DFT results

## carbon substituting for oxygen near the interface of amorphous HfO2 on amorphous In3GaZn2O8, 2.5 Å from interface 1 on the amorphous In3GaZn2O8 side
TASK results
remark: one site in one model; the glass itself may hold the carrier; includes a wider rearrangement of the stack; its depth differs with its charge; the same calculation in HSE06 missed its lab check
(+6/+4) charge transition level above the VBM of amorphous In3GaZn2O8: 1.60 eV
(+4/+2) charge transition level above the VBM of amorphous In3GaZn2O8: 2.00 eV
(+2/-2) charge transition level above the VBM of amorphous In3GaZn2O8: 1.90 eV

## nitrogen substituting for oxygen near the interface of amorphous Al2O3 on amorphous In3GaZn2O8, a-In3GaZn2O8 side, 2.4 Å from interface 1, local coordination 2 Ga + 1 Zn
HISS results
remark: one site in one model; a metastable level in HSE06; includes a wider rearrangement of the stack; not converged with the cell's size; the same calculation in HSE06 missed its lab check
(+3/+2) charge transition level above the VBM of amorphous In3GaZn2O8: 1.94 eV
(+1/0) charge transition level above the VBM of amorphous In3GaZn2O8: 1.72 eV